DFT results

According to r2SCAN+rVV10, Rb2CuTaSe4 in Fddd has a frequency of the highest phonon mode of 296 cm^-1, a maximum ωLO(Γ) of 296 cm^-1, a first moment of the normalized phonon density of states of 123 cm^-1, a Debye temperature θD from the average phonon frequency of 237 K, a largest phonon band gap of 79 cm^-1 and a zero-point energy of 22.9 meV/atom.
At the r2SCAN+U+rVV10 level, Fr3Fe2Cl9 in P63/mmc shows a frequency of the highest phonon mode of 334 cm^-1, a maximum ωLO(Γ) of 333 cm^-1, a first moment of the normalized phonon density of states of 141 cm^-1, a Debye temperature θD from the average phonon frequency of 270 K, a largest phonon band gap of 34 cm^-1 and a zero-point energy of 26.2 meV/atom.
At the r2SCAN+rVV10 level, C4H6CdClN2O4P in P-1, triclinic shows a frequency of the highest phonon mode of 3496 cm^-1, a maximum ωLO(Γ) of 3496 cm^-1, a first moment of the normalized phonon density of states of 929 cm^-1, a Debye temperature θD from the average phonon frequency of 1782 K, a largest phonon band gap of 775 cm^-1 and a zero-point energy of 172.8 meV/atom.
According to DFT-r2SCAN, HoAsS in Pnma, orthorhombic (remark: may be too low, without LO-TO splitting) has a frequency of the highest phonon mode of 307 cm^-1.
At the DFT-r2SCAN level, OsGa3 in P42/mnm, tetragonal shows a frequency of the highest phonon mode of 330 cm^-1, a maximum ωLO(Γ) of 330 cm^-1, a first moment of the normalized phonon density of states of 164 cm^-1, a Debye temperature θD from the average phonon frequency of 315 K, a largest phonon band gap of 27 cm^-1 and a zero-point energy of 30.6 meV/atom.
At the r2SCAN+U level, GeVO4 in I-4 shows a frequency of the highest phonon mode of 954 cm^-1, a maximum ωLO(Γ) of 941 cm^-1, a first moment of the normalized phonon density of states of 408 cm^-1, a Debye temperature θD from the average phonon frequency of 782 K, a largest phonon band gap of 170 cm^-1 and a zero-point energy of 75.8 meV/atom.
According to DFT-r2SCAN, Ag2Cr2RhS6 in C2/m, monoclinic (remark: may be too low, without LO-TO splitting) has a frequency of the highest phonon mode of 396 cm^-1.
According to DFT-r2SCAN, SrCaMgSi2O7 in P21, monoclinic has a frequency of the highest phonon mode of 1086 cm^-1, a maximum ωLO(Γ) of 1086 cm^-1, a first moment of the normalized phonon density of states of 437 cm^-1, a Debye temperature θD from the average phonon frequency of 838 K, a largest phonon band gap of 174 cm^-1 and a zero-point energy of 81.2 meV/atom.
At the r2SCAN+U level, SrV3O7 in Pnma, orthorhombic shows a frequency of the highest phonon mode of 1062 cm^-1, a first moment of the normalized phonon density of states of 392 cm^-1, a Debye temperature θD from the average phonon frequency of 753 K, a largest phonon band gap of 225 cm^-1, a zero-point energy of 73.0 meV/atom and an isochoric specific heat capacity (298 K) of 0.571 kJ/(kg K).
According to r2SCAN+U, SrFeTeO6 in C2, monoclinic has a frequency of the highest phonon mode of 726 cm^-1, a maximum ωLO(Γ) of 725 cm^-1, a first moment of the normalized phonon density of states of 368 cm^-1, a Debye temperature θD from the average phonon frequency of 705 K, a largest phonon band gap of 23 cm^-1 and a zero-point energy of 68.4 meV/atom.
According to r2SCAN+rVV10, CaSn3Se4 in Cmmm, orthorhombic (remark: has imaginary modes; may be too low, without LO-TO splitting) has a frequency of the highest phonon mode of 214 cm^-1.
According to r2SCAN+rVV10, GaGeSb in P-3m1, trigonal (remark: may be too low, without LO-TO splitting) has a frequency of the highest phonon mode of 256 cm^-1.
According to r2SCAN+U, Mn(CO3)2 in P21/c, monoclinic has a frequency of the highest phonon mode of 1574 cm^-1, a first moment of the normalized phonon density of states of 619 cm^-1, a Debye temperature θD from the average phonon frequency of 1188 K, a largest phonon band gap of 301 cm^-1, a zero-point energy of 115.2 meV/atom and an isochoric specific heat capacity (298 K) of 0.729 kJ/(kg K).
According to r2SCAN+rVV10, YPaS4 in C2/m, monoclinic has a frequency of the highest phonon mode of 354 cm^-1, a maximum ωLO(Γ) of 354 cm^-1, a first moment of the normalized phonon density of states of 197 cm^-1, a Debye temperature θD from the average phonon frequency of 378 K, a largest phonon band gap of 24 cm^-1 and a zero-point energy of 36.6 meV/atom.
At the DFT-r2SCAN level, Ca3NF3 in Pm-3m shows a frequency of the highest phonon mode of 550 cm^-1, a maximum ωLO(Γ) of 548 cm^-1, a first moment of the normalized phonon density of states of 254 cm^-1, a Debye temperature θD from the average phonon frequency of 487 K, a largest phonon band gap of 0 cm^-1 and a zero-point energy of 47.2 meV/atom.
According to DFT-r2SCAN, La2Ni2Zn in Immm, orthorhombic has a frequency of the highest phonon mode of 179 cm^-1, a first moment of the normalized phonon density of states of 103 cm^-1, a Debye temperature θD from the average phonon frequency of 197 K, a largest phonon band gap of 17 cm^-1, a zero-point energy of 19.1 meV/atom and an isochoric specific heat capacity (298 K) of 0.265 kJ/(kg K).
According to r2SCAN+rVV10, beta-ZrNI has a frequency of the highest phonon mode of 666 cm^-1, a maximum ωLO(Γ) of 666 cm^-1, a first moment of the normalized phonon density of states of 272 cm^-1, a Debye temperature θD from the average phonon frequency of 523 K, a largest phonon band gap of 61 cm^-1 and a zero-point energy of 50.7 meV/atom.
According to DFT-r2SCAN, UTiNb2O10 in Fddd has a frequency of the highest phonon mode of 1014 cm^-1, a maximum ωLO(Γ) of 1014 cm^-1, a first moment of the normalized phonon density of states of 367 cm^-1, a Debye temperature θD from the average phonon frequency of 703 K, a largest phonon band gap of 27 cm^-1 and a zero-point energy of 68.2 meV/atom.
According to DFT-r2SCAN, Li2PtO3 in C2/m, monoclinic has a frequency of the highest phonon mode of 667 cm^-1, a maximum ωLO(Γ) of 667 cm^-1, a first moment of the normalized phonon density of states of 366 cm^-1, a Debye temperature θD from the average phonon frequency of 702 K, a largest phonon band gap of 0 cm^-1 and a zero-point energy of 68.0 meV/atom.
According to DFT-r2SCAN, Er2(SeO3)3 in P-1, triclinic has a frequency of the highest phonon mode of 932 cm^-1, a maximum ωLO(Γ) of 932 cm^-1, a first moment of the normalized phonon density of states of 351 cm^-1, a Debye temperature θD from the average phonon frequency of 674 K, a largest phonon band gap of 127 cm^-1 and a zero-point energy of 65.3 meV/atom.
According to DFT-r2SCAN, Y2Cu2O5 in Pnma, orthorhombic has a frequency of the highest phonon mode of 722 cm^-1, a first moment of the normalized phonon density of states of 316 cm^-1, a Debye temperature θD from the average phonon frequency of 607 K, a largest phonon band gap of 84 cm^-1, a zero-point energy of 58.8 meV/atom and an isochoric specific heat capacity (298 K) of 0.470 kJ/(kg K).
At the r2SCAN+rVV10 level, alpha-SnS shows a frequency of the highest phonon mode of 292 cm^-1, a first moment of the normalized phonon density of states of 149 cm^-1, a Debye temperature θD from the average phonon frequency of 287 K, a largest phonon band gap of 44 cm^-1, a zero-point energy of 27.8 meV/atom and an isochoric specific heat capacity (298 K) of 0.314 kJ/(kg K). Experimentally, SnS (Pnma) has a Debye temperature of 300 K (orthorhombic layer, calorimetric, three-dimensional Debye fit over narrow temperature range).
At the r2SCAN+rVV10 level, BaLaAuSe3 in Cmcm, orthorhombic shows a frequency of the highest phonon mode of 198 cm^-1, a maximum ωLO(Γ) of 198 cm^-1, a first moment of the normalized phonon density of states of 105 cm^-1, a Debye temperature θD from the average phonon frequency of 202 K, a largest phonon band gap of 0 cm^-1 and a zero-point energy of 19.6 meV/atom.
At the DFT-r2SCAN level, DyPdBi in F-43m (remark: may be too low, without LO-TO splitting) shows a frequency of the highest phonon mode of 146 cm^-1.